With r²SCAN, we obtain for monoclinic Ag3In(AsO4)2 (C2/m) a shear modulus of 18.7 GPa, a Young's modulus of 52.7 GPa, a Poisson ratio of 0.41, a density of 6.31 g/cm³, a hydrostatic bulk modulus of 96.4 GPa and a universal anisotropy index of 3.8.